Relaxed structures from a DFT study of atomic N adsorbed on Ru(0001) precovered with 9.8 CO per nm²

They can include metastable forms and reference structures, such as a clean host or a free molecule. Learned potentials proposed many of the starting structures, and made any amorphous part.

A slab (C10NO10Ru64), relaxed in rev-vdW-DF2 with the first 32 atoms held:
85
Lattice="10.8425 0 0 -5.4212 9.3898 0 0 0 22.5" pbc="T T F"
Ru 0 1.565 6
Ru 2.711 1.565 6
Ru 5.421 1.565 6
Ru 8.132 1.565 6
Ru -1.355 3.912 6
Ru 1.355 3.912 6
Ru 4.066 3.912 6
Ru 6.777 3.912 6
Ru -2.711 6.26 6
Ru 0 6.26 6
Ru 2.711 6.26 6
Ru 5.421 6.26 6
Ru -4.066 8.607 6
Ru -1.355 8.607 6
Ru 1.355 8.607 6
Ru 4.066 8.607 6
Ru 1.355 0.783 8.138
Ru 4.066 0.783 8.138
Ru 6.777 0.783 8.138
Ru 9.487 0.783 8.138
Ru 0 3.13 8.138
Ru 2.711 3.13 8.138
Ru 5.421 3.13 8.138
Ru 8.132 3.13 8.138
Ru -1.355 5.477 8.138
Ru 1.355 5.477 8.138
Ru 4.066 5.477 8.138
Ru 6.777 5.477 8.138
Ru -2.711 7.825 8.138
Ru 0 7.825 8.138
Ru 2.711 7.825 8.138
Ru 5.421 7.825 8.138
Ru 2.734 1.567 10.247
Ru 5.405 1.57 10.247
Ru 1.354 3.909 10.234
Ru 4.073 3.899 10.243
Ru 6.786 3.907 10.235
Ru -1.348 8.609 10.243
Ru 4.074 8.604 10.229
Ru -0.002 1.575 10.273
Ru 8.141 1.576 10.27
Ru -1.349 3.894 10.262
Ru -2.711 6.265 10.252
Ru 0.011 6.262 10.254
Ru 2.696 6.267 10.265
Ru 5.441 6.269 10.264
Ru -4.065 8.594 10.266
Ru 1.362 8.593 10.265
Ru 4.068 5.472 12.343
Ru 1.368 0.808 12.364
Ru 4.067 0.797 12.382
Ru 6.769 0.807 12.363
Ru 9.487 0.87 12.369
Ru -0.029 3.113 12.36
Ru 2.735 3.116 12.434
Ru 5.404 3.116 12.431
Ru 8.167 3.112 12.361
Ru -1.351 5.433 12.375
Ru 1.356 5.499 12.447
Ru 6.782 5.497 12.445
Ru -2.728 7.821 12.426
Ru 0.026 7.817 12.429
Ru 2.657 7.803 12.405
Ru 5.484 7.8 12.411
N 4.073 8.648 13.392
C 1.494 3.957 13.88
C 6.654 3.976 13.88
C -1.345 8.513 13.879
C 4.06 2.52 13.959
C -3.895 6.941 13.965
C 1.185 6.945 13.968
C 1.271 0.795 14.284
C 6.861 0.8 14.282
C -1.351 5.302 14.291
C 4.068 5.594 14.267
O 1.297 3.845 15.041
O 6.837 3.85 15.042
O 4.069 2.408 15.131
O -3.988 7.015 15.137
O 1.29 7.015 15.139
O -1.353 8.645 15.053
O 1.213 0.774 15.43
O 6.917 0.782 15.428
O -1.351 5.25 15.437
O 4.069 5.663 15.412

A slab (C10NO10Ru64), relaxed in rev-vdW-DF2 with the first 32 atoms held:
85
Lattice="10.8425 0 0 -5.4212 9.3898 0 0 0 22.5" pbc="T T F"
Ru 0 1.565 6
Ru 2.711 1.565 6
Ru 5.421 1.565 6
Ru 8.132 1.565 6
Ru -1.355 3.912 6
Ru 1.355 3.912 6
Ru 4.066 3.912 6
Ru 6.777 3.912 6
Ru -2.711 6.26 6
Ru 0 6.26 6
Ru 2.711 6.26 6
Ru 5.421 6.26 6
Ru -4.066 8.607 6
Ru -1.355 8.607 6
Ru 1.355 8.607 6
Ru 4.066 8.607 6
Ru 1.355 0.783 8.138
Ru 4.066 0.783 8.138
Ru 6.777 0.783 8.138
Ru 9.487 0.783 8.138
Ru 0 3.13 8.138
Ru 2.711 3.13 8.138
Ru 5.421 3.13 8.138
Ru 8.132 3.13 8.138
Ru -1.355 5.477 8.138
Ru 1.355 5.477 8.138
Ru 4.066 5.477 8.138
Ru 6.777 5.477 8.138
Ru -2.711 7.825 8.138
Ru 0 7.825 8.138
Ru 2.711 7.825 8.138
Ru 5.421 7.825 8.138
Ru 1.359 3.915 10.239
Ru 6.789 3.91 10.244
Ru 0.019 6.248 10.248
Ru -2.713 6.252 10.246
Ru -1.351 8.605 10.249
Ru 4.07 8.59 10.238
Ru -0.003 1.561 10.268
Ru 2.738 1.56 10.254
Ru 5.402 1.56 10.252
Ru 8.143 1.562 10.267
Ru -1.35 3.902 10.261
Ru 4.071 3.896 10.255
Ru 2.696 6.252 10.271
Ru 5.442 6.252 10.266
Ru -4.064 8.586 10.259
Ru 1.366 8.585 10.257
Ru 4.069 0.77 12.347
Ru 1.393 0.774 12.366
Ru 6.747 0.774 12.364
Ru 9.486 0.826 12.406
Ru -0.016 3.104 12.441
Ru 2.737 3.106 12.429
Ru 5.4 3.104 12.419
Ru 8.153 3.103 12.434
Ru -1.348 5.466 12.375
Ru 1.363 5.485 12.365
Ru 4.067 5.472 12.381
Ru 6.77 5.477 12.36
Ru -2.742 7.8 12.422
Ru 0.03 7.803 12.423
Ru 2.654 7.774 12.372
Ru 5.474 7.774 12.37
N 4.07 8.564 13.391
C 6.769 3.86 13.846
C 4.061 2.528 13.937
C 1.396 3.844 13.854
C -1.314 2.433 13.955
C 1.356 0.874 14.282
C 6.828 0.892 14.277
C -1.343 5.305 14.284
C 4.073 5.655 14.294
C -3.106 7.58 14.279
C 0.207 7.705 14.315
O 1.399 4.063 15.02
O 6.748 4.054 15.017
O -1.332 2.313 15.128
O 4.077 2.312 15.096
O 1.322 0.948 15.428
O 6.888 0.977 15.421
O -1.344 5.201 15.428
O 4.08 5.766 15.438
O -3.314 7.449 15.408
O 0.313 7.641 15.461

A slab (C10NO10Ru64), relaxed in rev-vdW-DF2 with the first 32 atoms held:
85
Lattice="10.8425 0 0 -5.4212 9.3898 0 0 0 22.5" pbc="T T F"
Ru 0 1.565 6
Ru 2.711 1.565 6
Ru 5.421 1.565 6
Ru 8.132 1.565 6
Ru -1.355 3.912 6
Ru 1.355 3.912 6
Ru 4.066 3.912 6
Ru 6.777 3.912 6
Ru -2.711 6.26 6
Ru 0 6.26 6
Ru 2.711 6.26 6
Ru 5.421 6.26 6
Ru -4.066 8.607 6
Ru -1.355 8.607 6
Ru 1.355 8.607 6
Ru 4.066 8.607 6
Ru 1.355 0.783 8.138
Ru 4.066 0.783 8.138
Ru 6.777 0.783 8.138
Ru 9.487 0.783 8.138
Ru 0 3.13 8.138
Ru 2.711 3.13 8.138
Ru 5.421 3.13 8.138
Ru 8.132 3.13 8.138
Ru -1.355 5.477 8.138
Ru 1.355 5.477 8.138
Ru 4.066 5.477 8.138
Ru 6.777 5.477 8.138
Ru -2.711 7.825 8.138
Ru 0 7.825 8.138
Ru 2.711 7.825 8.138
Ru 5.421 7.825 8.138
Ru 1.366 3.907 10.219
Ru 6.775 3.902 10.232
Ru -1.346 8.614 10.23
Ru -0.007 1.57 10.26
Ru 2.731 1.567 10.253
Ru 5.408 1.572 10.253
Ru 8.15 1.567 10.257
Ru -1.347 3.901 10.26
Ru 4.074 3.894 10.252
Ru -2.711 6.26 10.26
Ru 0.014 6.259 10.261
Ru 2.703 6.264 10.261
Ru 5.44 6.267 10.258
Ru -4.062 8.588 10.258
Ru 1.362 8.591 10.257
Ru 4.072 8.604 10.251
Ru -1.343 5.472 12.283
Ru 1.376 0.787 12.354
Ru 4.079 0.799 12.391
Ru 6.758 0.795 12.357
Ru 9.49 0.846 12.392
Ru -0.018 3.127 12.431
Ru 2.733 3.118 12.426
Ru 5.417 3.115 12.384
Ru 8.16 3.126 12.436
Ru 1.35 5.496 12.431
Ru 4.074 5.457 12.355
Ru 6.79 5.496 12.437
Ru -2.719 7.807 12.437
Ru 0.019 7.805 12.435
Ru 2.659 7.793 12.391
Ru 5.489 7.786 12.399
N 4.075 8.603 13.388
C 3.918 2.407 13.941
C 1.356 3.913 13.902
C 6.904 3.977 13.9
C -1.349 8.474 13.901
C -1.34 2.682 13.986
C -3.781 6.88 13.985
C 1.074 6.864 13.986
C 1.298 0.734 14.275
C 6.805 0.766 14.276
C 4.081 5.541 14.276
O 4.046 2.351 15.108
O 1.364 3.908 15.082
O 6.772 3.906 15.071
O -1.352 8.611 15.074
O -1.341 2.554 15.155
O -3.885 6.939 15.155
O 1.187 6.93 15.154
O 1.245 0.703 15.42
O 6.84 0.746 15.423
O 4.081 5.598 15.421

A slab (C10NO10Ru64), relaxed in rev-vdW-DF2 with the first 32 atoms held:
85
Lattice="10.8425 0 0 -5.4212 9.3898 0 0 0 22.5" pbc="T T F"
Ru 0 1.565 6
Ru 2.711 1.565 6
Ru 5.421 1.565 6
Ru 8.132 1.565 6
Ru -1.355 3.912 6
Ru 1.355 3.912 6
Ru 4.066 3.912 6
Ru 6.777 3.912 6
Ru -2.711 6.26 6
Ru 0 6.26 6
Ru 2.711 6.26 6
Ru 5.421 6.26 6
Ru -4.066 8.607 6
Ru -1.355 8.607 6
Ru 1.355 8.607 6
Ru 4.066 8.607 6
Ru 1.355 0.783 8.138
Ru 4.066 0.783 8.138
Ru 6.777 0.783 8.138
Ru 9.487 0.783 8.138
Ru 0 3.13 8.138
Ru 2.711 3.13 8.138
Ru 5.421 3.13 8.138
Ru 8.132 3.13 8.138
Ru -1.355 5.477 8.138
Ru 1.355 5.477 8.138
Ru 4.066 5.477 8.138
Ru 6.777 5.477 8.138
Ru -2.711 7.825 8.138
Ru 0 7.825 8.138
Ru 2.711 7.825 8.138
Ru 5.421 7.825 8.138
Ru 2.733 1.563 10.245
Ru 5.414 1.565 10.241
Ru -1.34 3.892 10.246
Ru 4.06 3.894 10.239
Ru 6.784 3.92 10.243
Ru 0.002 6.263 10.25
Ru -1.343 8.616 10.24
Ru 4.074 8.612 10.226
Ru -0.006 1.57 10.269
Ru 8.145 1.561 10.258
Ru 1.358 3.898 10.265
Ru -2.724 6.253 10.261
Ru 2.71 6.262 10.264
Ru 5.45 6.254 10.276
Ru -4.064 8.598 10.276
Ru 1.358 8.596 10.272
Ru 4.06 0.795 12.349
Ru 1.381 0.825 12.388
Ru 6.75 0.783 12.374
Ru 9.497 0.842 12.368
Ru -0.002 3.122 12.371
Ru 2.715 3.118 12.361
Ru 5.392 3.118 12.403
Ru 8.166 3.112 12.419
Ru -1.366 5.449 12.371
Ru 4.076 5.444 12.373
Ru 1.357 5.497 12.438
Ru 6.771 5.481 12.37
Ru -2.73 7.812 12.438
Ru 0.024 7.813 12.434
Ru 2.665 7.799 12.398
Ru 5.479 7.782 12.412
N 4.074 8.638 13.404
C 1.398 3.985 13.837
C -1.373 8.558 13.85
C -3.93 7.134 13.936
C 1.205 6.9 13.966
C 6.82 0.546 14.275
C 1.283 0.847 14.303
C 5.105 2.938 14.277
C 8.403 2.942 14.3
C -1.376 5.549 14.287
C 4.07 5.64 14.28
O 1.386 3.82 15.013
O -1.37 8.793 15.013
O 1.295 6.96 15.139
O 6.801 6.976 15.1
O 6.875 0.403 15.413
O 1.212 0.831 15.45
O 4.947 2.828 15.415
O 8.545 2.836 15.44
O -1.363 5.632 15.433
O 4.052 5.777 15.421

A slab (C10NO10Ru64), relaxed in rev-vdW-DF2 with the first 32 atoms held:
85
Lattice="10.8425 0 0 -5.4212 9.3898 0 0 0 22.5" pbc="T T F"
Ru 0 1.565 6
Ru 2.711 1.565 6
Ru 5.421 1.565 6
Ru 8.132 1.565 6
Ru -1.355 3.912 6
Ru 1.355 3.912 6
Ru 4.066 3.912 6
Ru 6.777 3.912 6
Ru -2.711 6.26 6
Ru 0 6.26 6
Ru 2.711 6.26 6
Ru 5.421 6.26 6
Ru -4.066 8.607 6
Ru -1.355 8.607 6
Ru 1.355 8.607 6
Ru 4.066 8.607 6
Ru 1.355 0.783 8.138
Ru 4.066 0.783 8.138
Ru 6.777 0.783 8.138
Ru 9.487 0.783 8.138
Ru 0 3.13 8.138
Ru 2.711 3.13 8.138
Ru 5.421 3.13 8.138
Ru 8.132 3.13 8.138
Ru -1.355 5.477 8.138
Ru 1.355 5.477 8.138
Ru 4.066 5.477 8.138
Ru 6.777 5.477 8.138
Ru -2.711 7.825 8.138
Ru 0 7.825 8.138
Ru 2.711 7.825 8.138
Ru 5.421 7.825 8.138
Ru -1.349 3.897 10.242
Ru 1.364 3.908 10.236
Ru 6.777 3.903 10.237
Ru -2.718 6.264 10.243
Ru 0.016 6.262 10.242
Ru -1.347 8.611 10.237
Ru 4.072 8.604 10.233
Ru -0.007 1.57 10.269
Ru 2.727 1.567 10.252
Ru 5.414 1.569 10.253
Ru 8.146 1.57 10.268
Ru 4.073 3.897 10.252
Ru 2.703 6.263 10.269
Ru 5.439 6.263 10.271
Ru -4.059 8.591 10.271
Ru 1.358 8.593 10.268
Ru 4.068 0.824 12.349
Ru 2.743 3.111 12.35
Ru 5.387 3.108 12.348
Ru -1.352 5.476 12.337
Ru 1.399 0.807 12.371
Ru 6.738 0.805 12.369
Ru 9.487 0.84 12.4
Ru -0.015 3.118 12.44
Ru 8.154 3.119 12.435
Ru 4.066 5.427 12.371
Ru 1.358 5.497 12.44
Ru 6.781 5.496 12.438
Ru -2.724 7.812 12.437
Ru 0.021 7.812 12.435
Ru 2.661 7.796 12.4
Ru 5.479 7.792 12.407
N 4.074 8.603 13.408
C 1.303 3.943 13.864
C 6.853 3.943 13.863
C -1.343 8.528 13.862
C -1.346 2.503 13.963
C -3.937 6.966 13.961
C 1.229 6.956 13.962
C 1.392 0.799 14.291
C 6.757 0.794 14.29
C 4.07 5.438 14.291
C -1.354 5.479 14.267
O 1.49 3.835 15.029
O 6.642 3.827 15.022
O -1.348 8.768 15.021
O -1.35 2.386 15.135
O -4.032 7.023 15.134
O 1.327 7.02 15.135
O 1.368 0.785 15.438
O 6.789 0.777 15.436
O -1.356 5.481 15.414
O 4.072 5.466 15.438
